Simulation summary

* OsAsP (No. 31): r²SCAN with spin-orbit coupling r2SCAN spin splitting at the valence band maximum 10 meV, r2SCAN spin splitting at the conduction band minimum 27 meV, valley splitting Δ$_v$ of the valence band edge at the r²SCAN level 10 meV
* Y$_7$Te$_8$Br$_5$ (No. 8): HSE06 calculated minimum direct energy gap 1.54 eV
* Na$_4$LiTlSe$_4$ (No. 23): HSE06 calculated minimum direct energy gap 1.91 eV, ρ$_{calc}$ 3.99 g cm⁻³, decomposition energy (negative if stable) 8 meV atom⁻¹
* K$_2$NiVF$_6$ (No. 225): r²SCAN+U volume per atom 13.5 Å3/atom
* Gd$_2$NBr$_2$ (No. 166): r²SCAN+rVV10 volume per atom 22.9 Å3/atom
* Cd$_3$GaSb$_3$ (No. 33): r²SCAN+rVV10 volume per atom 29.7 Å3/atom
* CsTl$_4$Br$_3$Cl$_2$ (No. 166): r2SCAN E$_f$ -1.25 eV per atom
* ScAu$_2$Ga (No. 225): r2SCAN ρ$_{calc}$ 11.93 g cm⁻³, cohesive energy per atom 4.06 eV per atom, DOS at the Fermi level 0.41 per eV per atom
* δ-LiAlO$_2$: r²SCANh magnetization M 0.00 μB/atom
* Cu$_3$ScAl$_4$O$_{12}$ (No. 204): r2SCAN bulk modulus K 237 GPa
* cubic CsFeO$_2$: PBE magnetization M 0.00 μB/atom
* LiTl$_2$ScCl$_6$ (No. 225): r²SCAN+rVV10 magnetization M 0.00 μB/atom
* Mn$_6$Fe$_3$NiGa$_2$ (No. 119): r2SCAN volume per atom 12.7 Å3/atom
* ScClF2 (P4/mmm, tetragonal): r2SCAN volume per atom 20.1 Å3/atom
* Zr$_5$O$_8$Se$_2$ (No. 119): r2SCAN ρ$_{calc}$ 6.51 g cm⁻³, decomposition energy (negative if stable) 59 meV atom⁻¹, cohesive energy per atom 7.00 eV per atom
* tetragonal TlInTe$_2$: r2SCAN ρ$_{calc}$ 6.99 g cm⁻³, decomposition energy (negative if stable) -74 meV atom⁻¹, cohesive energy per atom 2.75 eV per atom